{"formula": "Co4NiSi10", "sg": "No. 2", "case": "neutral Si(i) center, 30-atom host supercell", "xc": "GGA-PBE", "largest shift of a host atom [Å]": 1.951}